First-principles data

Crystal, Space group, System, Method, Remark, Result
layered hexagonal (held flat) ZnO with Zr on 2.08% of the cation sites and compensating vacancies on 2.08% of the cation sites, -, "stress-free, one quasi-random Zn46ZrO48 cell", r2SCAN meta-GGA, not checked against measurements, lattice constant a 3.425 Å; lattice constant c 4.480 Å
clean monoclinic HfO2(001) surface, -, "surface Hf atom (bonded to 6 O; 0.9 Å below the adsorbate-free surface's top heavy atom) beside reacted Si2H6 (split into H5Si2 (on Hf and O) and H (on Hf)), 0.95 nm⁻² coverage", PBEsol ΔSCF on r²SCAN+rVV10 geometries, "its lab check passed, but had no case like this; the surface is metastable, as it has a lower form; other products may be lower; less sure for a transition metal in a compound", core-level Hf 4f7/2 binding-energy shift (relative to the substrate's own line) -0.02 eV
"Si–Si bond-breaking reaction of NH4⁺/F⁻ with SiF3-SiH3, a cluster model for silicon, in water", -, "extra explicit H2O: 3, etchant: 1 mol/L, preassociated, mechanism: associative", r²SCAN-D4/SMD//B3LYP-D4, this method missed its lab check; the change with temperature is unreliable, "log10 of the Eyring rate per bond in s⁻¹ (80 °C, 1 mol/L of preassociated etchant) 1.2"
"CH2OH* → HCHO* + H*, Al/Cu-terminated θ-CuAl2(101)", -, -, r²SCAN+rVV10//rev-vdW-DF2, not checked against measurements, reaction energy (each species adsorbed separately) -0.61 eV
hafnium nitride (HfN), Fm-3m, "free-standing [110] nanowire (d = 1.05 nm), 24-atom Hf12N12 repeat unit", r2SCAN meta-GGA, "this method missed its lab check on elements' work functions; magnetic here, unlike the bulk, perhaps spuriously", work function 3.75 eV
(1-102) surface of α-Al2O3 with 8.2 HBr per nm² adsorbed on the clean surface, -, surface area of 1.22 nm² per cell, r²SCAN+rVV10, "a rebuilt layer, which a real surface needn't reach", mean Bader charge (added H bonded to 1 O) 0.62 e; mean H-O bond length (added H bonded to 1 O) 0.985 Å
4H-silicon carbide, -, "chlorine-beryllium pair (ClC–BeSi), 4H polytype, charge 0, spin 1/2, on the hexagonal site of C and the quasi-cubic site of Si, about C1 symmetry, nucleus: C with 4 Si at 1.83 to 1.90 Å, 1.83 Å from the atom with the most spin, the higher in isotropic coupling's size of 2 such", r²SCAN on HSE06 geometries, -, net spin on the atom (in its Voronoi cell) 0.030 electrons
adsorbate-free β-Si3N4(0001), -, "Si atom (bonded to 2 C and 2 N, and to N of the surface) of intact adsorbed SiMe2(NMe2)2, 0.67 nm⁻² coverage", r²SCAN ΔSCF on r²SCAN+rVV10 geometries, "not checked against measurements; the surface is metastable, as it has a lower form; at best metastable, as a reacted form is lower", core-level Si 2p3/2 binding-energy shift (relative to Si bonded to 2 N and 2 C in gaseous SiMe2(NMe2)2) 1.85 eV; initial-state part of the Si 2p3/2 shift (relative to Si bonded to 2 N and 2 C in gaseous SiMe2(NMe2)2) 3.23 eV; final-state (screening) part of the Si 2p3/2 shift (relative to Si bonded to 2 N and 2 C in gaseous SiMe2(NMe2)2) -1.38 eV